Crystal & Symmetry & Theory & Remark & Result \\
\hline
Te4S5 & C2 & r2SCAN+rVV10 & - & density 4.41 g/cm³; energy relative to competing phases 49 meV atom⁻¹; cohesive energy of the solid 2.77 eV/atom \\
MnAlTi5TaO16 & P2 & r2SCAN+U & the magnetic order is undecided & net magnetic moment μ 0.12 μ_B/atom \\
La2Be30Si3 & P-6 & DFT-PBEsol & - & net magnetic moment μ 0.00 μ_B/atom \\
MnTa2(P2O7)3 & P21/c & r2SCAN+U & - & ΔHf -2.64 eV/atom \\